r²SCAN+rVV10//rev-vdW-DF2 predicts that the reaction Si3H8* → SiH3SiH2SiH2* + H* on Si-terminated CoSi2(111) precovered with 0.7 iPr-dad per nm² (1.49 nm² cell, iPr-dad: 1,4-diisopropyl-1,4-diazabutadiene) (remark: the same calculation in rev-vdW-DF2 missed its lab check on clean surfaces' barriers) has an activation barrier from the adsorbed reactant of 0.41 eV and an energy of the transition state relative to the gas-phase reactant of -0.24 eV.
PBE0-D3(BJ) on r²SCAN+rVV10 geometries gives the reaction Si-O + H2 → Si-H + H-O of one molecule with one Si-O bond in borosilicate glass with four B to 15 Si (modelled as Si30B8O72) (at one 1.62 Å bond picked as typical, with the attacked Si bonded to 4 O, and the leaving O to 2 Si at an angle of 136° to the bond) (remark: the same calculation in r2SCAN+rVV10 missed its lab check on reaction energies; the glass is a bond-switching model) a reaction energy (from the free gas and the empty glass, negative if favourable) of 1.21 eV.
dielectric-dependent r²SCAN hybrid on r²SCAN geometries predicts that Cd_Zn at a c-type screw threading dislocation in hexagonal zinc oxide in P6₃mc (b = [0001], line direction [0001], lowest-energy core found, one defect every 10.4 Å along the line) (remark: the same calculation in r2SCAN missed its lab check in Si) has a binding energy to the dislocation (positive if they attract, charge 0) of 1.20 eV.
LC-ωPBE-D3(BJ)/SMD//B3LYP-D4 predicts that aqueous-phase scission of the indium–nitrogen bond in InCl₂(H₂O)-NHIn(OH)₂(H₂O) (a molecular model for InN) by the HF₂⁻ ion (3 added explicit waters, c(etchant) = 1 mol/L, via initial addition of the new group to the metal) (remark: this method missed its lab check; includes the metal's uptake of water; the metal may hold too few waters; forms with a further bridge, which can be much lower, were left out) has a Gibbs energy of the reactant complex relative to the separated reactants (25 °C) of -28.1 kJ/mol, a Gibbs energy of the first transition state relative to the separated reactants (In-F forms, 25 °C) of -7.6 kJ/mol, a Gibbs energy of the intermediate relative to the separated reactants (with the bond whole and a new group other than water on the metal, 25 °C) of -41.7 kJ/mol, a Gibbs energy of the second transition state relative to the separated reactants (In-N breaks and H transfer, 25 °C) of 17.3 kJ/mol and a Gibbs energy of the product complex relative to the separated reactants (25 °C) of -64.7 kJ/mol.
DFT-HSE06 gives the complex formed by carbon on the oxygen site and carbon on the oxygen site in m-zirconia (charge -1, spin 1/2, on the O site with 4 Zr at a mean 2.21 Å and the O site with 3 Zr at a mean 2.09 Å, about C1 symmetry, nucleus: Zr with 5 O at 2.04 to 2.51 Å and 2 C at 2.14 to 2.18 Å, 2.18 Å from the atom with the most spin) (remark: hardly checked against measurements for such a metal; this charge is never the stable one; the orbital term is left out, and may be large; the isotropic part lacks core polarization) an axial ⁹¹Zr hyperfine coupling b (A∥ = a + 2b) of 0.70 MHz.
DFT-HSE06 predicts that Li on Ga's site next to Sn on Ga's site in wurtzite GaN in P63mc (charge 0, spin 1/2, about C1 symmetry, nucleus: Sn with 4 N at 2.00 to 2.08 Å, part of the defect, 4.67 Å from the atom with the most spin) (remark: the isotropic part lacks core polarization) has an isotropic ¹¹⁹Sn hyperfine coupling a of 9.61 MHz and an axial ¹¹⁹Sn hyperfine coupling b (A∥ = a + 2b) of -0.80 MHz.
optB88-vdW//rev-vdW-DF2 predicts that Al(CH₃)₃ adsorbed on Mo(110) with an I precoverage of 5.3 nm⁻² (supercell area of 1.12 nm²) (remark: the same calculation in rev-vdW-DF2 missed its lab check on clean surfaces; an adsorbed state may be short-lived; it binds differently on the clean surface) has a change in adsorption energy from the clean surface (positive if weaker) of 1.16 eV.
optB86b-vdW on r²SCAN geometries gives titanium diffusion by exchange with a vacancy in cubic platinum dialuminide in Fm3̄m (Al-substitutional, in a pair with V_Al, rich limits at Δμi = 0 or zero vacancy formation energy, whichever is reached first, without other compounds) (remark: the same calculation in r2SCAN missed its lab check; diffusion in real samples may be far faster) an activation energy of diffusion with equilibrium vacancies (Pt-rich) of 1.99 eV and an activation energy of diffusion with equilibrium vacancies (Al-rich) of 3.31 eV.
HSE06 on r²SCAN geometries gives an In atom (bonded to 5 O; 3.73 Å from the defect) at interstitial H (charge +1; as a hydroxyl; nearest metals Zn at 2.4 Å, Zn at 2.5 Å, In at 2.6 Å, Zn at 2.6 Å and Zn at 3.0 Å) in amorphous ternary oxide containing indium and zinc in a mole ratio of 2 to 1 (remark: such values missed their lab check, which had only other elements; a learned potential made the glass) a quadrupole coupling C_Q of ¹¹⁵In of 309 MHz.
PBEsol ΔSCF on r²SCAN+rVV10 geometries gives a C atom (in a molecule with no bond to the surface; bonded to 2 H and 2 C; 2.4 Å above the adsorbate-free surface's top heavy atom) of intact adsorbed Ru(EtCp)2 on NH₂/NH-terminated a-Si₃N₄ (4.3 NH₂ nm⁻², 4.3 NH nm⁻²) (adsorption density 0.86 nm⁻²) (remark: not checked against measurements; one small patch, and a learned potential made the glass; the surface is metastable, as it has a lower form) a core-level C 1s binding-energy shift (relative to C bonded to 2 H and 2 C in gaseous Ru(EtCp)2) of -0.94 eV.
transition-state theory on r²SCAN+rVV10 predicts that one CO2 molecule in amorphous TiSi2O6 (at one cell's bottleneck, in a ring of 2 Ti, 4 Si and 6 O atoms, centred 2.3 Å from the nearest atom of the undisturbed glass, closest contact C to O 2.51 Å) (remark: not checked against measurements; a learned potential made the glass; bonds of the glass change; may hold only below about 10^3 Pa; for the intact gas, which may also react with the glass; uncertain by an order of magnitude or more; a real film may be far more permeable) has a log10 of the permeability in mol/(m s Pa) (that cell's, dilute gas, 25 °C) of -28.5.
TASK predicts that a P vacancy near the interface of pseudomorphic In0.5Ga0.5As on InP(001) (8.2 Å into the InP from interface 1, at a site bonded to 4 In) (remark: one site in one model; the same calculation in HSE06 missed its lab check) has a transition level above valence band of In0.5Ga0.5As (+1/-1) of 0.44 eV.
r²SCAN+rVV10 gives the reaction Ga-O + HCl → Ga-Cl + H-O of one molecule with one Ga-O bond in Ga₂O₃ glass (after reaction at a single typical 1.85 Å bond, target Ga originally 4-fold coordinated by O, leaving O 3-fold by Ga at 113° and 130° to the bond) (remark: a learned potential made the glass; other bonds change too; the molecule falls apart with no barrier; the attacked bond doesn't fully break) a distance from the attacked Ga to the leaving O of 1.97 Å, a distance from the attacked Ga to the molecule's Cl of 2.43 Å, a distance from the molecule's Cl to the transferred H of 3.66 Å and a distance from the leaving O to the transferred H of 0.99 Å.
DFT-r2SCAN gives an O atom (bonded to 2 In and 1 Ga; 2.62 Å from the defect) at interstitial H (charge -1; as H on metal; nearest metals Ga at 1.7 Å, In at 1.9 Å, Ga at 2.8 Å, Ga at 3.0 Å and Ga at 3.0 Å) in amorphous In-Ga-Zn-O (In:Ga:Zn = 2:3:1) (remark: such values missed their lab check; a learned potential made the glass; usually not the lowest form at this charge) a quadrupole coupling C_Q of ¹⁷O of 3.30 MHz and a field-gradient asymmetry η of 0.37.
rev-vdW-DF2 predicts that the band of the bend of OH bonded to Ga and Si (the lower in wavenumber of 2 such; one mode per cell) at the reacting site after the step O-SiH2(NHtBu)* + H2O → O-SiH2(OH)* + tBuNH2 (earlier: SiH2(NHtBu)2 binds at O-H and loses NHtBu as tBuNH2) on OH-terminated amorphous InGaZnO₄ (6.9 OH nm⁻²) (1.2 nm² surface cell) (remark: not checked against measurements; one small patch, and a learned potential made the glass; the product may have lower forms; less sure, as it couples to atoms that were held) has an infrared intensity (per cell, field normal to the surface) of 0.9 km/mol.
binary-encounter-Bethe (BEB) theory on G0W0 levels//ωB97X-D3(BJ) gives gaseous GeFBr2 (name: dibromofluorogermyl radical) (remark: this method missed its lab check) a peak total electron-impact ionization cross section of 12.3 Å².
DFT (LDA) gives BaTiO₃ perovskite (1 Mg_Ti + 1 O vacancy per 8 f.u.) (lowest-energy config. found, zero-stress cell, s.g. Cm, pc axes a ≤ b ≤ c, monodomain, const. strain, 0 K) (remark: the same calculation in r2SCAN+rVV10 missed its lab check; the cell is polar, so this may be a frozen ferroelectric's response) a lowest principal static permittivity of 51.1, a middle principal static permittivity of 164 and a highest principal static permittivity of 198.
r²SCAN-D4/SMD//B3LYP-D4 gives the aqueous cleavage of the Si-O bond of Si(CH3)F2-OSiH3 (a cluster model of a low-k organosilicate) by HF (3 further explicit waters, etchant at 1 mol/L, associative path) (remark: this method missed its lab check) a Gibbs energy of the reactant complex relative to the separated reactants (25 °C) of 31.8 kJ/mol, a Gibbs energy of the first transition state relative to the separated reactants (Si-F forms and 2 H transfers, 25 °C) of 47.3 kJ/mol, a Gibbs energy of the first intermediate relative to the separated reactants (adduct, 25 °C) of 35.3 kJ/mol, a Gibbs energy of the second transition state relative to the separated reactants (H transfer, 25 °C) of 45.0 kJ/mol, a Gibbs energy of the second intermediate relative to the separated reactants (adduct, 25 °C) of 45.9 kJ/mol and a Gibbs energy of the third transition state relative to the separated reactants (Si-O breaks, 25 °C) of 48.7 kJ/mol.
LAK on r²SCAN geometries gives a Ga atom (bonded to 4 O; 2.62 Å from the defect) at an O vacancy holding two H (charge 0; as two H on metals; the missing O was bonded to 3 Ga; nearest metals Ga at 1.9 Å, Ga at 2.3 Å, Ga at 2.7 Å, Ga at 3.0 Å and Ga at 3.3 Å) in amorphous ternary oxide containing indium and gallium in a mole ratio of 1 to 2 (remark: such values missed their lab check; a learned potential made the glass; includes a lasting rearrangement of the glass; the sign means little, as η is near 1) a quadrupole coupling C_Q of ⁷¹Ga of -18.9 MHz.
ωB97X-D3(BJ) gives the transition state of the gas-phase protolysis Hf(N(CH3)2)3Cp + CH3OH → Hf(N(CH3)2)2(CH3O)Cp + HN(CH3)2 (on the S = 0 spin surface) a H-N distance (forming bond) of 1.50 Å and a H-N Mayer bond order (forming bond) of 0.23.
r²SCAN ΔSCF on r²SCAN+rVV10 geometries predicts that a surface Ti atom (bonded to 4 O, and to 2 F of the adsorbate; 1.7 Å below the adsorbate-free surface's top heavy atom) beside reacted NF3 (split into NO (with O from the slab, with no bond to the surface) and 3 × F (on Ti)) on hydroxylated anatase TiO₂(001) surface (4.7 terminal OH/nm²) (adsorption density 0.78 nm⁻²) (remark: its lab check passed, but had no case like this; the real surface's full reconstruction is left out; its calibration, in a metal, may not carry over; other products may be lower; less sure, as electrons probably drifted into a level that the hole pulls down; less sure for a transition metal in a compound) has a core-level Ti 2p3/2 binding energy (from the vacuum level of the adsorbate-free surface, calibrated to one measured line) of 463.98 eV.
r²SCAN ΔSCF on r²SCAN+rVV10 geometries gives an N atom (in C6H18N3Si; bonded to 2 C and Si, and to Pt of the surface; one of 2 alike) of reacted SiH(NMe2)3 (split into C6H18N3Si (on Pt) and H (on Pt)) on clean Pt(111) surface (adsorption density 0.94 nm⁻²) (remark: its lab check passed, but had no case like this; other products may be lower) a core-level N 1s binding energy (from the Fermi level, calibrated to one measured line) of 398.96 eV.
LAK on r²SCAN geometries gives an In atom (bonded to 5 O at 2.07 to 2.30 Å) (the highest in coupling of 3 such) in amorphous In-Ga-Zn-O (In:Ga:Zn = 3:2:1) (defect-free quenched configuration #3) (remark: such values missed their lab check, which had only other elements; a learned potential made the glass) a quadrupole coupling C_Q of ¹¹⁵In of 243 MHz.
optB88-vdW//rev-vdW-DF2 predicts that the reaction Al(CH3CH(CH2)CH3)(Cp)* → Al(Cp)* + CH3CH(CH2)CH3* on Al/Cu-terminated θ-CuAl2(101) (remark: the same calculation in rev-vdW-DF2 missed its lab check) has an activation barrier from the adsorbed reactant of 0.68 eV.
DFT-HSE06 predicts that a molecule of N₂ occupying an interstice in an amorphous oxide of Ga and Zn in the atomic ratio 1:1 (relative to N₂ gas with EF at the conduction band minimum, for a void-adjacent site whose q = 0 configuration is N₂ bound end-on to Zn at 2.33 Å, distal N not metal-bound) (remark: a learned potential made the glass; not checked against measurements; without dispersion; one site in one model) has a formation energy (charge 0) of 1.17 eV.
r²SCAN with a full core hole predicts that the O atom (of those within 4 Å) whose 1s level changes most at an O vacancy (charge +2) in amorphous In-Ga-Zn-O (In:Ga:Zn = 1:3:6) (remark: such values missed their lab check; a learned potential made the glass; some sites aren't minima in HSE06; most sites include a lasting rearrangement of the glass) has an onset of the O K-edge absorption (where the cross-section reaches 0.25 Mb, with 1 eV broadening, calibrated to ZnO's measured peak, mean over the 3 sites where it's bonded to 1 Ga and 2 Zn) of 531.90 eV, an onset of the O K-edge absorption (where the cross-section reaches 0.25 Mb, with 1 eV broadening, calibrated to ZnO's measured peak, mean over the 6 sites where it's bonded to 1 Ga and 3 Zn) of 532.39 eV, an onset of the O K-edge absorption (where the cross-section reaches 0.25 Mb, with 1 eV broadening, calibrated to ZnO's measured peak, mean over the 4 sites where it's bonded to 1 In, 1 Ga and 1 Zn) of 531.67 eV, an onset of the O K-edge absorption (where the cross-section reaches 0.25 Mb, with 1 eV broadening, calibrated to ZnO's measured peak, mean over the 7 sites where it's bonded to 1 In, 1 Ga and 2 Zn) of 532.30 eV, an onset of the O K-edge absorption (where the cross-section reaches 0.25 Mb, with 1 eV broadening, calibrated to ZnO's measured peak, mean over the 3 sites where it's bonded to 1 In and 3 Zn) of 531.79 eV and an onset of the O K-edge absorption (where the cross-section reaches 0.25 Mb, with 1 eV broadening, calibrated to ZnO's measured peak, mean over the 3 sites where it's bonded to 4 Zn) of 532.13 eV.
harmonic transition-state theory on RPBE//rev-vdW-DF2 predicts that the decomposition of SiH₃CH₃* to SiH₂CH₃* + H* over silicon-terminated TaSi₂(101̄2) with preadsorbed tantalum (17.7 atoms/nm²) (supercell area of 1.53 nm²) (remark: it may split as it lands; the layer has a lower arrangement that the search missed; further bonds break past the saddle) has a log10 of the forward rate constant in s⁻¹ (200 °C) of 8.9, a log10 of the forward rate constant in s⁻¹ (300 °C) of 9.7 and a log10 of the forward rate constant in s⁻¹ (400 °C) of 10.2.
rev-vdW-DF2//r²SCAN+rVV10 gives the reaction O-H* + Hf(NMe2)4 → O-Hf(NMe2)3* + HNMe2 (first ligand exchange) on hydroxylated monoclinic HfO₂(1̄11), with 2.3 terminal OH, 2.3 bridging OH and 2.3 H₂O per nm² (cell area 1.31 nm²) (remark: not checked against measurements; includes a rearrangement of the surface) an adsorption energy before reaction (negative if bound) of -1.19 eV.
binary-encounter-Bethe (BEB) theory on G0W0 levels//ωB97X-D3(BJ) predicts that gaseous CF3Br (name: bromotrifluoromethane) (remark: this method missed its lab check) has a peak total electron-impact ionization cross section of 8.52 Å².
DFT-r2SCAN gives hexagonal silicon carbide in P6₃mc (wurtzite phase, under pure shear stress on the (101̄0) plane in the [1̄21̄0] direction) a stiffness of the softest long-wavelength acoustic wave (at 24.5% shear strain) of 43.5 GPa.
r²SCAN+rVV10 gives the band of the Al-O stretch of OH bonded to two Al (the higher in wavenumber of 2 such; 3 modes per cell) at the reacting site after the step O-H* + Hf(MeCp)2Me(OMe) → O-Hf(MeCp)2(OMe)* + CH4 on hydroxyl-covered (0001) face of alpha-Al₂O₃ with 15.3 bridged OH groups/nm² (1.4 nm² surface cell) (remark: such values missed their lab check in r2SCAN+rVV10; the product may have lower forms) a harmonic wavenumber of the band's lowest mode of 693 cm-1 and a harmonic wavenumber of the band's highest mode of 724 cm-1.
DFT-r2SCAN predicts that interstitial Be in amorphous Ta₅₀C₂₅N₂₅ (atom relaxed after insertion at the largest voids, unweighted mean over sites) (remark: this method missed its lab check; a learned potential made the glass; the glass settled further at some sites; an estimate, as the glass settled further at some sites; single hops understate the barrier to diffusion) has a solution energy at the easiest hop's saddle (against bulk Be) of 1.09 eV.